Calculated properties

| formula | space group | system | theory | remark | highest optical phonon frequency at Γ [cm⁻¹] |
|---|---|---|---|---|---|
| H4PbNCl3 | R3 | +1.12% shear strain between [1-100] and [0001] | GGA-PBEsol | without LO-TO splitting | 3288 |
| rhombohedral LaHfAs₂ | No. 166 | - | HSE | without LO-TO splitting | 208 |